DFT-r2SCAN predicts that Na2Hg2SnSb (P-6m2) has a volume of 25.6 Å³ per atom. DFT-r2SCAN gives ScZrBe2C2 (P-6m2) a volume of 10.3 Å³ per atom.